Computed values

According to DFT (r2SCAN), VGe2 (vanadium germanide) (P6_222) has an rms atomic displacement of vanadium per Cartesian direction at 0 K of 0.039 Å and an rms atomic displacement of germanium per Cartesian direction at 0 K of 0.038 Å. At the DFT (r2SCAN) level, FeSi64 (iron silicide) (P-43m) shows an rms atomic displacement of iron per Cartesian direction at 0 K of 0.047 Å and an rms atomic displacement of silicon per Cartesian direction at 0 K of 0.048 Å. At the r²SCAN+U level, Ba2Fe(BO3)2 (P-1) shows an rms atomic displacement of barium per Cartesian direction at 0 K of 0.037 Å, an rms atomic displacement of iron per Cartesian direction at 0 K of 0.044 Å, an rms atomic displacement of boron per Cartesian direction at 0 K of 0.053 Å and an rms atomic displacement of oxygen per Cartesian direction at 0 K of 0.061 Å. At the DFT (r2SCAN) level, Li2PbO3 (lithium lead oxide) (C2/c) shows an rms atomic displacement of lithium per Cartesian direction at 0 K of 0.101 Å, an rms atomic displacement of lead per Cartesian direction at 0 K of 0.029 Å and an rms atomic displacement of oxygen per Cartesian direction at 0 K of 0.063 Å. At the DFT (r2SCAN) level, BaAg2O4 (I41/a) shows an rms atomic displacement of silver per Cartesian direction at 0 K of 0.034 Å, an rms atomic displacement of barium per Cartesian direction at 0 K of 0.037 Å and an rms atomic displacement of oxygen per Cartesian direction at 0 K of 0.058 Å. At the DFT (r2SCAN) level, Re3As7 (Im-3m) shows an rms atomic displacement of rhenium per Cartesian direction at 0 K of 0.027 Å and an rms atomic displacement of arsenic per Cartesian direction at 0 K of 0.036 Å. According to DFT (r2SCAN), Dy5Ni2Sb (dysprosium nickel antimonide) (I4/mcm) has an rms atomic displacement of dysprosium per Cartesian direction at 0 K of 0.039 Å, an rms atomic displacement of nickel per Cartesian direction at 0 K of 0.051 Å and an rms atomic displacement of antimony per Cartesian direction at 0 K of 0.038 Å. According to DFT (r2SCAN), GaAlO3 (Pna21) has an rms atomic displacement of gallium per Cartesian direction at 0 K of 0.035 Å, an rms atomic displacement of aluminum per Cartesian direction at 0 K of 0.044 Å and an rms atomic displacement of oxygen per Cartesian direction at 0 K of 0.051 Å. At the DFT (r2SCAN) level, Ta8W intermetallic (I4/mmm) shows an rms atomic displacement of tantalum per Cartesian direction at 0 K of 0.029 Å and an rms atomic displacement of tungsten per Cartesian direction at 0 K of 0.027 Å. At the DFT (r2SCAN) level, Tl3BS3 (P2_1/m) shows an rms atomic displacement of thallium per Cartesian direction at 0 K of 0.050 Å, an rms atomic displacement of boron per Cartesian direction at 0 K of 0.067 Å and an rms atomic displacement of sulfur per Cartesian direction at 0 K of 0.068 Å. According to r²SCAN+U, BiCr3(BO3)4 (R32) has an rms atomic displacement of bismuth per Cartesian direction at 0 K of 0.031 Å, an rms atomic displacement of chromium per Cartesian direction at 0 K of 0.035 Å, an rms atomic displacement of boron per Cartesian direction at 0 K of 0.050 Å and an rms atomic displacement of oxygen per Cartesian direction at 0 K of 0.055 Å. According to r²SCAN+U, perovskite CaMnO3 (Pnma) has an rms atomic displacement of calcium per Cartesian direction at 0 K of 0.046 Å, an rms atomic displacement of manganese per Cartesian direction at 0 K of 0.034 Å and an rms atomic displacement of oxygen per Cartesian direction at 0 K of 0.055 Å. According to r²SCAN+U, Co2Pt2O7 (Fd-3m) has an rms atomic displacement of cobalt per Cartesian direction at 0 K of 0.042 Å, an rms atomic displacement of platinum per Cartesian direction at 0 K of 0.024 Å and an rms atomic displacement of oxygen per Cartesian direction at 0 K of 0.054 Å. According to r²SCAN+rVV10, CaAg2Te2 (calcium silver telluride) (P-3m1) has an rms atomic displacement of silver per Cartesian direction at 0 K of 0.054 Å, an rms atomic displacement of calcium per Cartesian direction at 0 K of 0.057 Å and an rms atomic displacement of tellurium per Cartesian direction at 0 K of 0.042 Å. At the DFT (r2SCAN) level, BaY2O4 (barium yttrium oxide) (Cmcm) shows an rms atomic displacement of barium per Cartesian direction at 0 K of 0.036 Å, an rms atomic displacement of yttrium per Cartesian direction at 0 K of 0.035 Å and an rms atomic displacement of oxygen per Cartesian direction at 0 K of 0.058 Å. At the DFT (r2SCAN) level, Ni (Fm-3m) shows an rms atomic displacement of nickel per Cartesian direction at 0 K of 0.039 Å.